- Al4B3Sb3As4 in R3m: PET-MAD-S 1.6 (machine-learned potential) B0 74 GPa
- InAlTe2 in R3m: PET-OMAD-S (machine-learned potential) B0 40 GPa
- AlGaS2Se in Cm: r2SCAN B0 36 GPa
- Mo3Mg in Pm-3n, cubic, keeping the Mo3Zn lattice: PBEsol B0 253 GPa
- hexagonal WC in P-6m2: HISS B0 451 GPa [measured: bulk modulus 384 GPa (WC-type (Bh), given as compressive modulus)]
- Fe2Mn in Immm, orthorhombic: PBEsol (remark: not the ground state; doubtful) B0 194 GPa
- HfNb3O8 in R-3m, rhombohedral: MACE-MPA-0 (machine-learned potential) B0 280 GPa
- ScTiNi4Al2 in P-6m2, hexagonal: HSE06 B0 144 GPa